At the HISS level, a near-interface Si dangling bond with three Si back-bonds at HfO<sub>2</sub>/Si(001) (0.7 Å into the Si from interface 2, the lower (001) face of Si against HfO2, total charge 0, reaction: Si-H + H2O → Si-OH + H2) (remark: one path at one site in one model; an end point may not be fully relaxed; more than one step, with one saddle converged; not checked against measurements) shows a ΔE<sub>TS</sub> relative to a lone neutral passivated DB and H<sub>2</sub>O gas of 0.28 eV.